DFT results

[r²SCAN] intermetallic Mo3Mn(102) slab in P4/mmm, no. 123: work function = 4.2 eV
[r²SCAN] CrCoIrPdPtZn3 in P4mm, no. 99: magnetic moment = 0.0 μB/atom